At the DFT (PBEsol) level, Mg2Co2Ga3 (space group C2/m) shows a ΔEf of -0.23 eV/atom.